Simulation summary

harmonic transition-state theory on rev-vdW-DF2 run on elementary step SiH2I2* + * → SiHI2* + H* on tetragonal WSi2(112) with Si termination (remark: this method missed its lab check on barriers) finished: decadic logarithm of the forward rate coefficient in s⁻¹ at 200 °C = 11.1, decadic logarithm of the forward rate coefficient in s⁻¹ at 300 °C = 11.3, decadic logarithm of the forward rate coefficient in s⁻¹ at 400 °C = 11.5, base-10 logarithm of the per-site reverse rate constant in s⁻¹ at 300 °C and unit coverages = 0.1, log10 γ at 300 °C, γ = reaction probability per gas-surface collision = -0.5
harmonic transition-state theory on optB88-vdW//rev-vdW-DF2 run on reaction cyclo[CH2CH2CH2CHCH]* → cyclo[CH2CH2CHCHCH]* + H* on Al-terminated γ-TiAl(110) (remark: the same calculation in rev-vdW-DF2 missed its lab check on barriers) finished: decadic logarithm of the forward rate coefficient in s⁻¹ at 200 °C = 1.3, decadic logarithm of the forward rate coefficient in s⁻¹ at 300 °C = 3.2, decadic logarithm of the forward rate coefficient in s⁻¹ at 400 °C = 4.5, base-10 logarithm of the per-site reverse rate constant in s⁻¹ at 300 °C and unit coverages = 2.7, log10 γ at 300 °C, γ = reaction probability per gas-surface collision = -8.1
harmonic transition-state theory on RPBE//rev-vdW-DF2 run on dissociation of adsorbed SiCl3OH into adsorbed SiCl3 and adsorbed OH on the Ru/Si-terminated (110) surface of CsCl-type RuSi (remark: DFT didn't follow the whole path; the reactant is unbound in this method, so this means little) finished: decadic logarithm of the forward rate coefficient in s⁻¹ at 200 °C = 2.3, decadic logarithm of the forward rate coefficient in s⁻¹ at 300 °C = 4.1, decadic logarithm of the forward rate coefficient in s⁻¹ at 400 °C = 5.3
harmonic transition-state theory on r2SCAN+rVV10//rev-vdW-DF2 run on the reaction cyclo[CCHCHCHCHCH]* + O* → cyclo[CCCHCHCHCH]* + OH* on Mo(321) (remark: the same calculation in rev-vdW-DF2 missed its lab check on barriers) finished: lg(k_f/s⁻¹) at 200 °C, site-normalised, unit coverages = 1.2, lg(k_f/s⁻¹) at 300 °C, site-normalised, unit coverages = 3.3, lg(k_f/s⁻¹) at 400 °C, site-normalised, unit coverages = 4.8, base-10 logarithm of the per-site reverse rate constant in s⁻¹ at 300 °C and unit coverages = 4.3
harmonic transition-state theory on optB88-vdW//rev-vdW-DF2 run on reaction Ru(Me-amd)* + O* → Ru(CH3NC(CH3)NCH2)* + OH* on Ru(10-11), Me-amd: N,N'-dimethylacetamidinate (remark: the same calculation in rev-vdW-DF2 missed its lab check on barriers) finished: lg(k_f/s⁻¹) at 200 °C, site-normalised, unit coverages = -1.9, lg(k_f/s⁻¹) at 300 °C, site-normalised, unit coverages = 0.6, lg(k_f/s⁻¹) at 400 °C, site-normalised, unit coverages = 2.4, base-10 logarithm of the per-site reverse rate constant in s⁻¹ at 300 °C and unit coverages = 1.6
harmonic transition-state theory on RPBE//rev-vdW-DF2 run on CH3CHCH(ads) → CH3CCH(ads) + H(ads) on the Rh(211) surface finished: decadic logarithm of the forward rate coefficient in s⁻¹ at 200 °C = 6.9, decadic logarithm of the forward rate coefficient in s⁻¹ at 300 °C = 7.9, decadic logarithm of the forward rate coefficient in s⁻¹ at 400 °C = 8.7, base-10 logarithm of the per-site reverse rate constant in s⁻¹ at 300 °C and unit coverages = 6.9
harmonic transition-state theory on RPBE//rev-vdW-DF2 run on the reaction Al(acac)Cl2* → AlCl2* + acac* on Al/Sc-terminated Al3Sc(111), acac: acetylacetonate finished: decadic logarithm of the forward rate coefficient in s⁻¹ at 200 °C = 8.1, decadic logarithm of the forward rate coefficient in s⁻¹ at 300 °C = 9.1, decadic logarithm of the forward rate coefficient in s⁻¹ at 400 °C = 9.9, base-10 logarithm of the per-site reverse rate constant in s⁻¹ at 300 °C and unit coverages = 7.2, log10 γ at 300 °C, γ = reaction probability per gas-surface collision = -11.0
harmonic transition-state theory on RPBE//rev-vdW-DF2 run on CH2OH(ads) → HCHO(ads) + H(ads) on the Pt(111) surface finished: decadic logarithm of the forward rate coefficient in s⁻¹ at 200 °C = 3.2, decadic logarithm of the forward rate coefficient in s⁻¹ at 300 °C = 4.7, decadic logarithm of the forward rate coefficient in s⁻¹ at 400 °C = 5.7, base-10 logarithm of the per-site reverse rate constant in s⁻¹ at 300 °C and unit coverages = 10.4